Computed values

## pristine iridium (111) substrate, C atom (in C4O4W; bonded to O and W, and to Ir of the surface) of reacted W(CO)6 (split into C4O4W (on Ir) and 2 × CO (on Ir)), coverage = 0.98/nm2
r²SCAN+rVV10 results
remark: other products may be lower
C-O bond distance: 1.18 Å
C-W bond distance: 2.21 Å
r(C_ads–Ir_surf): 1.99 Å
height above the topmost non-hydrogen atom of the adsorbate-free surface: 2.2 Å

## α-quartz SiO2 (space group P3221), As on Si's site next to C on O's site, charge 0, C1 symmetry
HSE06 at r²SCAN's lattice results
C–O bond length at the defect: 1.348 Å

## NH$_2$/NH-terminated a-Si$_3$N$_4$ (4.3 NH$_2$ nm⁻², 4.3 NH nm⁻²), C atom (in C9H10O2Ru; bonded to O and Ru) of reacted RuCpEt(CO)2 (inserted into a surface Si-N bond), coverage = 0.86/nm2
r²SCAN+rVV10 results
remark: one small patch, and a learned potential made the glass; the surface is metastable, as it has a lower form; other products may be lower
C-O bond distance: 1.17 Å
C-Ru bond distance: 1.81 Å
height above the topmost non-hydrogen atom of the adsorbate-free surface: 1.4 Å

## pristine ruthenium (0001) substrate, C atom (in C9H10O3Ru; bonded to O, and to 3 Ru of the surface) of reacted tricarbonyl(2,3-dimethylbutadiene)ruthenium (split into C8H10O2Ru (on Ru) and CO (on Ru)), coverage = 0.99/nm2
r²SCAN+rVV10 results
remark: other products may be lower
C-O bond distance: 1.24 Å
distance from C to the nearest surface Ru atom: 2.04 Å
longest C–Ru bond length to the surface: 2.08 Å
height above the topmost non-hydrogen atom of the adsorbate-free surface: 1.3 Å

## ($\bar{1}$11)-oriented monoclinic HfO$_2$ after surface hydroxylation (2.3 × 10¹⁴ terminal and 2.3 × 10¹⁴ bridging OH groups/cm²), C atom (bonded to O and 2 C) of intact adsorbed acetylacetone (enol), coverage = 0.76/nm2
r²SCAN+rVV10 results
remark: at best metastable, as a reacted form is lower; a bond of the surface opens
C-O bond distance: 1.34 Å
lower end of the C–C bond-length range: 1.35 Å
longest C–C bond: 1.49 Å
height above the topmost non-hydrogen atom of the adsorbate-free surface: 1.6 Å

## pristine copper (111) substrate, C atom (in C5MoO5; bonded to O and Mo; one of 3 alike) of the adsorbed product of the step Mo(CO)6 → Mo(CO)5* + CO*, coverage = 1.14/nm2
r²SCAN+rVV10 results
remark: the product may have lower forms
C-O bond distance: 1.15 Å
C-Mo bond distance: 2.05 Å
height above the topmost non-hydrogen atom of the adsorbate-free surface: 2.5 Å